{"compound": "the gas-phase dissociation RuCp(dmpd) → RuCp + dmpd", "system": "dmpd: 2,4-dimethylpentadienyl", "method": "PBE0-D3(BJ)//ωB97X-D3(BJ)", "remark": "not checked against measurements", "bond dissociation energy at 0 K [eV]": 5.05}
{"compound": "amorphous SiO2 with 4.1 OH/nm²", "system": "reaction O-[C6H15Si]* + HfCp(NMe2)3 → O-Hf(C5H5)(NMe2)2* + [C6H15Si]NMe2 (HfCp(NMe2)3 = (cyclopentadienyl)tris(dimethylamido)hafnium) at a full inhibitor layer of butyl(dimethylamino)dimethylsilane (bound by SiMe2(nBu)(NMe2) + H* → SiC6H15* + C2H7N; 2.1 per nm²), less one molecule per cell,, in-plane cell area 1.45 nm²", "method": "r2SCAN+rVV10", "remark": "not checked against measurements; from a constrained structure, not a true saddle; one patch of a glass that a learned potential made; the slab has a lower form", "transition-state energy (relative to the separated reactants) [eV]": 0.81, "activation barrier (from the adsorbed state) [eV]": 1.85}
{"compound": "B3-type Ga0.75Sc0.25N with La at 2.08% cation-site occupancy", "system": "zero stress, one Ga35Sc12LaN48 special quasirandom structure (SQS)", "method": "r2SCAN+rVV10", "effective coordination number of Ga": 4.0, "mean bond length of Ga [Å]": 1.962, "effective coordination number of Sc": 4.0, "mean bond length of Sc [Å]": 2.070, "effective coordination number of La": 4.0, "mean bond length of La [Å]": 2.308}
{"compound": "adlayer of CN on the Si-terminated (10-12) surface of NbSi2", "system": "slab cell with a surface area of 1.53 nm²", "method": "RPBE//rev-vdW-DF2", "remark": "not checked against measurements; the surface itself rearranges; lies above a mixture of thinner and denser layers in rev-vdW-DF2", "mean formation energy per adsorbate (11.1 per nm², against CH4(g), NH3(g) and H2(g)) [eV]": 3.06}